{"formula": "tetragonal Al2CS (110) surface", "sg": "I-42d", "case": "7.1 Å film", "xc": "rMS-RPBEl", "IP [eV]": 5.05}
{"formula": "tetragonal Cd2Zn4NiMn", "sg": "P4/mmm", "xc": "PET-OMat-S (machine-learned potential)", "arithmetic mean of the Voigt and Reuss shear moduli [GPa]": 27.58, "isotropic Young's modulus in the Voigt–Reuss–Hill (VRH) scheme [GPa]": 72.90, "elastic stiffness c11 [GPa]": 125.9, "elastic stiffness c12 [GPa]": 25.24, "elastic stiffness c13 [GPa]": 57.09, "elastic stiffness c33 [GPa]": 83.78}